Computed values

rev-vdW-DF2 gives CHCHCHCHCCH adsorbed on the Mo(111) surface (remark: this method missed its lab check) a ΔE_form (ref. CH4(g) and H2(g)) of 4.59 eV.
HSE06 (relaxed in HSE06) predicts that low-density a-InGaZnO4 (4.75 g/cm³) with interstitial O (at a site where it rests at charge 0 as a peroxide ion, with O bonded to Ga at 1.90 Å, In at 2.28 Å, and O bonded to Zn at 2.15 Å, In at 2.25 Å, In at 2.26 Å, Fermi level at the conduction band minimum, against ½O2) (remark: a learned potential made the glass; not checked against measurements, and a related check on crystals missed; one site in one model; includes a lasting rearrangement of the glass) has a defect formation energy, q = -2 of -1.43 eV.
rev-vdW-DF2 gives CH3C(CH)(O)O adsorbed on Ru(10-11) (remark: this method missed its lab check) a ΔE_form with CH4, H2O and H2 gases as the energy reference of 2.18 eV.